Mg3Se2S [Cmc21, No. 36], (010)-plane biaxial strain: +1% by PBEsol → distance from sulfur to the furthest atom in its first coordination sphere 2.464 angstrom, lattice strain perpendicular to the (010) planes -1.111 %
AlTaS4 [Cmmm, No. 65], +1% uniaxial deformation along [100] by PBEsol → distance from sulfur to the furthest atom in its first coordination sphere 2.533 angstrom, mean transverse strain ε_trans -0.139 %
ordered W0.25Mo0.75S2 [Imm2, No. 44], (010)-plane biaxial strain: -1.2% by PBE+D3(BJ) → distance from sulfur to the furthest atom in its first coordination sphere 2.398 angstrom, lattice strain perpendicular to the (010) planes 0.408 %
Ge4SSe2Te [Pm], +3% uniaxial strain along [001] by rev-vdW-DF2 → distance from sulfur to the furthest atom in its first coordination sphere 2.527 angstrom, mean transverse strain ε_trans -0.459 %